Simulation summary

crystal; space group; case; theory; result
Al1 In1 P1 Sb1; P-4m2, #115; neutral P antisite on the Sb site (P_Sb), 32-atom cell, from the pure elements; PBEsol; formation energy E_f -0.6 eV
Co3 Fe1; P4/mmm, #123; -; PBE; volume 11 Å3/atom